DFT results

Compound & Space group & System & Method & Remark & Result \\
\hline
Ta at an Al site of the [001] Σ5 (310) symmetric tilt grain boundary in θ-CuAl$_2$ & - & substituting for Al 1.4 Å from the boundary plane, one solute atom per 0.91 nm² & r2SCAN meta-GGA & not checked against measurements & energy change on moving the solute from a substitutional site in bulk CuAl$_2$ to the segregation site -0.28 eV \\
initially clean Al(111) surface with F at a coverage of 10.9 × 10¹⁴ cm⁻² & - & recoil ejection of AlF from the surface, kick along the outward normal to the group AlF as a whole, which has 4 Al-F bonds to the surface and whose Al lies 1.55 Å below the highest atom, 0.83 nm² cell at 0 K, one trajectory after a recoil of 8.323 eV, the departing fragment being the kicked atoms with any ligands that hung on them, less any that have broken away & r2SCAN molecular dynamics & - & greatest force pulling the departing fragment back 6.35 eV/Å; elevation gain of the outgoing fragment where the pull-back force peaks 0.75 angstrom \\
superlattice of alternating (111) layers of perovskite SrTiO$_3$ and BaZrO$_3$ & - & 1 and 1 cation planes in turn, stress-free, space group I-4 & HSE06 on r2SCAN+rVV10 geometries & not checked against measurements; its symmetry isn't settled & calculated VBM–CBM gap 4.05 eV \\
an O vacancy with added 2 H near the interface of amorphous SiO2 on monolayer MoS2 & - & 1.8 Å into the amorphous SiO2 from interface 1 & HSE06+D3(BJ) & one site in one model; includes a wider rearrangement of the stack; not checked against measurements & binding energy (positive if bound) relative to 2 separate atoms of interstitial H 5.1 Å into the amorphous SiO2 (Fermi level at the VBM of monolayer MoS2) 0.32 eV \\
uncovered (111) face of copper & - & surface Cu atom (bonded to 9 Cu, and to B of the adsorbate; level with the adsorbate-free surface's top heavy atom; one of 2 alike) beside the adsorbed product of the step B2H6 → H* + B2H5* (B2H6 dissociates at its B-H bond), coverage 1.14 per nm² & r2SCAN ΔSCF on r2SCAN+rVV10 geometries & its lab check passed, but had no case like this; the product may have lower forms & Cu 2p3/2 binding energy (referenced to the Fermi level, calibrated to one measured line) 932.81 eV; Cu 2p3/2 CLS relative to the substrate component 0.01 eV; initial-state contribution to the Cu 2p3/2 core-level shift relative to the substrate peak 0.04 eV; screening component of the substrate-referenced copper 2p3/2 binding-energy shift -0.03 eV \\
aqueous conversion of [TeO(C3H2O4)(OH)4]²⁻ (octahedral, singlet, ligand bound by 1 carboxyl O) to [TeO2(C3H2O4)(OH)2]²⁻ (octahedral, singlet, ligand bound by 2 carboxyl O) & - & balanced by liquid water; ligand, in any protonation state: malonate & PBE0-D3(BJ)/SMD//B3LYP-D4 with no outer waters & not checked against measurements & standard Gibbs energy change at 25 °C 17.1 kJ mol⁻¹ \\
V_Ga near the interface of SiO$_2$ on the polar faces of Al$_{0.25}$Ga$_{0.75}$N & - & 3.2 Å into the Al0.25Ga0.75N from interface 1, the metal face, (0001), of Al0.25Ga0.75N against SiO2, at a site bonded to 4 N & r2SCAN meta-GGA & one site in one model; shallow levels aren't counted; a broken-symmetry spin state & lowest-energy charge state with the Fermi level at the Al$_{0.25}$Ga$_{0.75}$N valence band edge 1 e; q(E$_F$ = E$_{CBM}$), Al$_{0.25}$Ga$_{0.75}$N -3 e \\
InAl3As4 & P-43m & Pd on Al's site, an ordered alloy & DD-RSH-CAM & - & most positive stable charge 1 e; minimum stable charge q$_{min}$ -2 e \\